DFT results

the product complex of the gas-phase ligand exchange Co(tmeda)Cl2 + Al(C2H5)3 → Co(tmeda)(C2H5)Cl + Al(C2H5)2Cl (quartet; tmeda: tetramethylethylenediamine) was studied in PBE0-D3(BJ)//ωB97X-D3(BJ) (remark: not checked against measurements), where its enthalpy at 298 K relative to the separated reactants equals -95.3 kJ/mol.

Within PW6B95-D3(BJ)//ωB97X-D3(BJ), the gas-phase adduct of Pt(CH3)2(CO) with CH3OH preceding oxidative addition to form PtH(CH3O)(CH3)2(CO) (multiplicity: singlet) (remark: not checked against measurements) is found to have an enthalpy at 298 K relative to the separated reactants of -63.1 kJ/mol.

the reactant adduct in the vapor-phase ligand-exchange step GaH(C2H5)2 + BH3 → GaH2(C2H5) + BH2CH2CH3 (multiplicity: singlet) was studied in ωB97M-V//ωB97X-D3(BJ) (remark: not checked against measurements), where its enthalpy at 298 K relative to the separated reactants equals -146.6 kJ/mol.

Within PW6B95-D3(BJ)//ωB97X-D3(BJ), the reactant complex of the gas-phase ligand exchange Cu(acac)2 + Al(CH3)3 → Cu(acac)(CH3) + Al(acac)(CH3)2 (doublet; acac: acetylacetonate) (remark: not checked against measurements) is found to have an enthalpy at 298 K relative to the separated reactants of -92.6 kJ/mol.

Within r2SCAN-D4//ωB97X-D3(BJ), the reactant complex of the gas-phase reaction Ru(dmpd)2 + Si(OH)(NH2)3 → Ru(OSi(NH2)3)(dmpd) + Hdmpd (singlet; second reactant: a molecular model of a silanol on nitride; surface modeled: silicon nitride; Hdmpd: 2,4-dimethyl-1,3-pentadiene, dmpd: 2,4-dimethylpentadienyl) (remark: not checked against measurements) is found to have an enthalpy at 298 K relative to the separated reactants of -21.1 kJ/mol.

Within PW6B95-D3(BJ)//ωB97X-D3(BJ), the reactant complex of the gas-phase ligand exchange Rh(Me-amd)(CO)2 + AlCl3 → RhCl(CO)2 + Al(Me-amd)Cl2 (singlet; Me-amd: N,N'-dimethylacetamidinate) (remark: not checked against measurements) is found to have an enthalpy at 298 K relative to the separated reactants of -173.3 kJ/mol.

Within ωB97M-V//ωB97X-D3(BJ), the entrance-channel complex of the gas-phase Nb(CH3O)5 + NH2 → Nb(CH3O)4(HCHO) + NH3 abstraction (2S+1 = 2) (remark: not checked against measurements) is found to have an enthalpy at 298 K relative to the separated reactants of -43.4 kJ/mol.

an intermediate of the gas-phase protolysis MoCp2Cl2 + N2H4 → Mo(NH2NH)Cp2Cl + HCl (singlet state, with the old H-N and the new Mo-N as its only reacting bonds) was studied in ωB97M-V//ωB97X-D3(BJ) (remark: not checked against measurements), where its enthalpy at 298 K relative to the separated reactants equals -42.6 kJ/mol.

the post-reaction complex of the ligand exchange WHCl5 + AlH3 → WH2Cl4 + AlH2Cl in the gas phase (multiplicity: singlet) was studied in PW6B95-D3(BJ)//ωB97X-D3(BJ) (remark: not checked against measurements), where its enthalpy at 298 K relative to the separated reactants equals -214.8 kJ/mol.

Within r2SCAN-D4//ωB97X-D3(BJ), the reactant adduct in the vapor-phase ligand-exchange step InH(CH3)2 + BH3 → InH2(CH3) + BH2CH3 (multiplicity: singlet) (remark: not checked against measurements) is found to have an enthalpy at 298 K relative to the separated reactants of -157.0 kJ/mol.

Within r2SCAN-D4//ωB97X-D3(BJ), the reactant complex of the gas-phase oxidative addition WCp2 + Cl2 → WCp2Cl2 (triplet spin state) (remark: not checked against measurements; strong spin-orbit coupling is left out) is found to have an enthalpy at 298 K relative to the separated reactants of -11.5 kJ/mol.

Within PBE0-D3(BJ)//ωB97X-D3(BJ), the reactant complex (RC) for HfI4 + HN(CH3)2 → Hf(N(CH3)2)I3 + HI (protolysis, gas phase) (multiplicity: singlet) (remark: not checked against measurements) is found to have an enthalpy at 298 K relative to the separated reactants of -97.6 kJ/mol.

Within PW6B95-D3(BJ)//ωB97X-D3(BJ), the reactant complex of the gas-phase abstraction Ru(cod)(CO)3 + CH3 → Ru(cyclo[CH2CH2CHCHCH2CHCHCH])(CO)3 + CH4 (doublet; cod: 1,5-cyclooctadiene) (remark: not checked against measurements) is found to have an enthalpy at 298 K relative to the separated reactants of -5.2 kJ/mol.

the product complex of the gas-phase abstraction Cu(iPr-amd) + O → Cu(CH3CH(CH3)NC(CH2)NCH(CH3)CH3) + OH (triplet; iPr-amd: N,N'-diisopropylacetamidinate) was studied in PW6B95-D3(BJ)//ωB97X-D3(BJ) (remark: not checked against measurements), where its enthalpy at 298 K relative to the separated reactants equals -314.2 kJ/mol.

the reactant adduct in the vapor-phase ligand-exchange step ScBr3 + SiCl4 → ScBr2Cl + SiBrCl3 (multiplicity: singlet) was studied in PBE0-D3(BJ)//ωB97X-D3(BJ) (remark: not checked against measurements), where its enthalpy at 298 K relative to the separated reactants equals -53.7 kJ/mol.

Within ωB97M-V//ωB97X-D3(BJ), the reactant complex of the gas-phase protolysis NbI5 + CH3CH(CH3)OH → Nb(CH3CH(CH3)O)I4 + HI (singlet) (remark: not checked against measurements) is found to have an enthalpy at 298 K relative to the separated reactants of -79.7 kJ/mol.